Calculated properties

Q: What does r2SCAN meta-GGA give for the (10-10) surface of Cr2AlC MAX phase (P63/mmc) (remark: on (10−10), O nearest to Al, H to Cr)?
A: The ΔE‡_diss(H2O*, r²SCAN) is 0.74 eV, the r²SCAN barrier height E_b for dissociative chemisorption of gaseous H2O is 0.10 eV and the r2SCAN saddle-point energy for H2O dissociation is 0.098 eV.

Q: What does r2SCAN meta-GGA give for tetragonal Ti5GaSb2(101) (I4/mcm) (remark: on (101), nearest to Ti)?
A: The ΔE‡_diss(H2O*, r²SCAN) is 0.14 eV and the r2SCAN saddle-point energy for H2O dissociation is -1.076 eV.

Q: What does r2SCAN meta-GGA give for orthorhombic Tm5IrSb2(100) (Pbam) (remark: on (100), O next to Tm, H to Ir and Tm)?
A: The ΔE‡_diss(H2O*, r²SCAN) is 0.25 eV, the adsorption energy ΔE_ads of H2O dissociated into neighboring fragments, calculated with r2SCAN is -3.13 eV and the r2SCAN saddle-point energy for H2O dissociation is -0.738 eV.

Q: What does r2SCAN meta-GGA give for rhombohedral Ti3N2(01-12) (R-3c) (remark: on (01−12), O next to Ti, H to N and Ti)?
A: The ΔE‡_diss(H2O*, r²SCAN) is 0.30 eV and the r2SCAN saddle-point energy for H2O dissociation is -0.685 eV.

Task: estimate the r2SCAN meta-GGA result for tetragonal YZr2N3(110) (I4/mmm) (remark: on (110), O next to Y, H to N and Y).
Answer: ΔE‡_diss(H2O*, r²SCAN) 0.05 eV and r2SCAN saddle-point energy for H2O dissociation -0.666 eV

Task: estimate the r2SCAN meta-GGA result for the (110) surface of LaRu4B4 (P42/n) (remark: on (110), O next to La, H to La and Ru).
Answer: ΔE‡_diss(H2O*, r²SCAN) 0.40 eV, adsorption energy ΔE_ads of H2O dissociated into neighboring fragments, calculated with r2SCAN -1.83 eV and r2SCAN saddle-point energy for H2O dissociation -0.762 eV

Q: What does r2SCAN meta-GGA give for the (0001) surface of Zr5ZnPb3 (P63/mcm) (remark: on (0001), O next to Zr, H to Zn and Zr)?
A: The ΔE‡_diss(H2O*, r²SCAN) is 0.13 eV, the r2SCAN saddle-point energy for H2O dissociation is -0.839 eV and the adsorption energy ΔE_ads of H2O dissociated into neighboring fragments, calculated with r2SCAN is -2.26 eV.

Q: What does r2SCAN meta-GGA give for cubic TmIn3(111) (Pm-3m) (remark: on (111), O next to Tm, H to In and Tm)?
A: The ΔE‡_diss(H2O*, r²SCAN) is 0.76 eV, the adsorption energy ΔE_ads of H2O dissociated into neighboring fragments, calculated with r2SCAN is -0.93 eV and the r2SCAN saddle-point energy for H2O dissociation is -0.093 eV.

Q: What does r2SCAN meta-GGA give for tetragonal MgZr3Zn4(001) (I4/mmm) (remark: on the MgZr side of (001), O next to Mg and Zr, H to Zr)?
A: The ΔE‡_diss(H2O*, r²SCAN) is 0.47 eV and the r2SCAN saddle-point energy for H2O dissociation is -0.377 eV.

Q: What does r2SCAN meta-GGA give for tetragonal Ti2TaSi2(001) (P4/mbm) (remark: on the Ti side of (001), nearest to Ti)?
A: The ΔE‡_diss(H2O*, r²SCAN) is 0.11 eV and the r2SCAN saddle-point energy for H2O dissociation is -0.91 eV.

Task: estimate the r2SCAN meta-GGA result for tetragonal Hf4ZrN4(001) (I4/m) (remark: on (001), nearest to Hf).
Answer: ΔE‡_diss(H2O*, r²SCAN) 0.21 eV and r2SCAN saddle-point energy for H2O dissociation -0.609 eV

Q: What does r2SCAN meta-GGA give for monoclinic Zr2Ti2C3(001) (C2/m) (remark: on (001), O next to Ti and Zr, H to Zr)?
A: The ΔE‡_diss(H2O*, r²SCAN) is 0.01 eV and the r2SCAN saddle-point energy for H2O dissociation is -1.088 eV.

Task: estimate the r2SCAN meta-GGA result for the (11-20) surface of Ti4SnSb (P-6m2) (remark: on (11−20), O next to Ti, H to Sn and Ti).
Answer: ΔE‡_diss(H2O*, r²SCAN) 0.27 eV and r2SCAN saddle-point energy for H2O dissociation -0.511 eV

Task: estimate the r2SCAN meta-GGA result for rhombohedral V8Tc(2-1-13) (R-3) (remark: on (2−1−13), next to V).
Answer: ΔE‡_diss(H2O*, r²SCAN) 0.15 eV, r2SCAN saddle-point energy for H2O dissociation -0.537 eV and adsorption energy ΔE_ads of H2O dissociated into neighboring fragments, calculated with r2SCAN -3.34 eV

Task: estimate the r2SCAN meta-GGA result for rhombohedral Ba3ScSb3(11-20) (R3c) (remark: on (11−20), O next to Ba, H to Ba and Sb).
Answer: ΔE‡_diss(H2O*, r²SCAN) 0.32 eV and r2SCAN saddle-point energy for H2O dissociation -0.636 eV

Q: What does r2SCAN meta-GGA give for hexagonal Nb2Fe3Co(10-10) (P63/mmc) (remark: on (10−10), O next to Nb, H to Fe and Nb)?
A: The ΔE‡_diss(H2O*, r²SCAN) is 0.33 eV and the r2SCAN saddle-point energy for H2O dissociation is -0.51 eV.

Q: What does r2SCAN meta-GGA give for tetragonal NbW7(100) (P4/mmm) (remark: on the NbW3 side of (100), O next to Nb and W, H to W)?
A: The ΔE‡_diss(H2O*, r²SCAN) is 0.48 eV and the r2SCAN saddle-point energy for H2O dissociation is -0.37 eV.

Task: estimate the r2SCAN meta-GGA result for monoclinic Zr5N2(100) (C2/c) (remark: on the first side of (100), nearest to Zr).
Answer: ΔE‡_diss(H2O*, r²SCAN) 0.07 eV and r2SCAN saddle-point energy for H2O dissociation -1.137 eV

Task: estimate the r2SCAN meta-GGA result for rock-salt ZrN(100) (Fm-3m) (remark: on (100), O next to Zr, H to N and Zr).
Answer: ΔE‡_diss(H2O*, r²SCAN) 0.21 eV and r2SCAN saddle-point energy for H2O dissociation -0.447 eV

Task: estimate the r2SCAN meta-GGA result for tetragonal Cu3Ag2(121) (P4/m) (remark: on (121), O next to Cu, H to Ag and Cu).
Answer: ΔE‡_diss(H2O*, r²SCAN) 1.12 eV, r²SCAN barrier height E_b for dissociative chemisorption of gaseous H2O 0.80 eV and r2SCAN saddle-point energy for H2O dissociation 0.801 eV

Q: What does r2SCAN meta-GGA give for cubic NiCu3(111) (Pm-3m) (remark: on (111), nearest to Ni)?
A: The ΔE‡_diss(H2O*, r²SCAN) is 0.92 eV, the r²SCAN barrier height E_b for dissociative chemisorption of gaseous H2O is 0.48 eV, the adsorption energy ΔE_ads of H2O dissociated into neighboring fragments, calculated with r2SCAN is -0.57 eV and the r2SCAN saddle-point energy for H2O dissociation is 0.478 eV.

Q: What does r2SCAN meta-GGA give for the (131) surface of Ti2ZnGa3 (Cmmm) (remark: on (131), next to Ti)?
A: The ΔE‡_diss(H2O*, r²SCAN) is 0.55 eV and the r2SCAN saddle-point energy for H2O dissociation is -0.211 eV.

Task: estimate the r2SCAN meta-GGA result for orthorhombic Sr2Cu9Al(110) (Cmmm) (remark: on the SrCu side of (110), O next to Sr, H to Cu and Sr).
Answer: ΔE‡_diss(H2O*, r²SCAN) 0.05 eV and r2SCAN saddle-point energy for H2O dissociation -0.829 eV

Task: estimate the r2SCAN meta-GGA result for tetragonal Ta4FeSi(211) (P4/mcc) (remark: on (211), next to Ta).
Answer: ΔE‡_diss(H2O*, r²SCAN) 0.27 eV and r2SCAN saddle-point energy for H2O dissociation -0.932 eV

Task: estimate the r2SCAN meta-GGA result for the (10-11) surface of Pd3Se2 (R32) (remark: on (10−11), next to Pd).
Answer: ΔE‡_diss(H2O*, r²SCAN) 1.78 eV, r²SCAN barrier height E_b for dissociative chemisorption of gaseous H2O 1.39 eV, adsorption energy ΔE_ads of H2O dissociated into neighboring fragments, calculated with r2SCAN 1.33 eV and r2SCAN saddle-point energy for H2O dissociation 1.386 eV

Task: estimate the r2SCAN meta-GGA result for ε-Hf3N2(01-15) (remark: on (01−15), next to Hf).
Answer: ΔE‡_diss(H2O*, r²SCAN) 0.20 eV, adsorption energy ΔE_ads of H2O dissociated into neighboring fragments, calculated with r2SCAN -3.99 eV and r2SCAN saddle-point energy for H2O dissociation -0.67 eV

Q: What does r2SCAN meta-GGA give for tetragonal SrRh4Ge6(112) (I-42m) (remark: on the SrGe side of (112), O next to Sr, H to Rh and Sr)?
A: The ΔE‡_diss(H2O*, r²SCAN) is 0.56 eV and the r2SCAN saddle-point energy for H2O dissociation is -0.384 eV.

Task: estimate the r2SCAN meta-GGA result for cubic Cu3AsS4(111) (P-43m) (remark: on the Cu3As side of (111), O next to As, H to S).
Answer: ΔE‡_diss(H2O*, r²SCAN) 1.15 eV, r²SCAN barrier height E_b for dissociative chemisorption of gaseous H2O 0.88 eV, adsorption energy ΔE_ads of H2O dissociated into neighboring fragments, calculated with r2SCAN 0.59 eV and r2SCAN saddle-point energy for H2O dissociation 0.884 eV

Task: estimate the r2SCAN meta-GGA result for the (10-10) surface of ZnTi3N2 (P63/mmc) (remark: on (10−10), O next to Ti, H to Ti and Zn).
Answer: ΔE‡_diss(H2O*, r²SCAN) 0.23 eV, adsorption energy ΔE_ads of H2O dissociated into neighboring fragments, calculated with r2SCAN -1.75 eV and r2SCAN saddle-point energy for H2O dissociation -0.665 eV

Q: What does r2SCAN meta-GGA give for tetragonal GdTl(110) (P4/mmm) (remark: on (110), nearest to Gd and Tl)?
A: The ΔE‡_diss(H2O*, r²SCAN) is 0.69 eV and the r2SCAN saddle-point energy for H2O dissociation is -0.174 eV.

Q: What does r2SCAN meta-GGA give for tetragonal In5Bi3(101) (I4/mcm) (remark: on the In side of (101), next to In)?
A: The ΔE‡_diss(H2O*, r²SCAN) is 1.10 eV, the r²SCAN barrier height E_b for dissociative chemisorption of gaseous H2O is 0.84 eV, the adsorption energy ΔE_ads of H2O dissociated into neighboring fragments, calculated with r2SCAN is 0.37 eV and the r2SCAN saddle-point energy for H2O dissociation is 0.839 eV.

Q: What does r2SCAN meta-GGA give for monoclinic Ni3PdGe4(012) (P21/m) (remark: on (012), O next to Ge, H to Pd)?
A: The ΔE‡_diss(H2O*, r²SCAN) is 0.91 eV, the r²SCAN barrier height E_b for dissociative chemisorption of gaseous H2O is 0.63 eV and the r2SCAN saddle-point energy for H2O dissociation is 0.627 eV.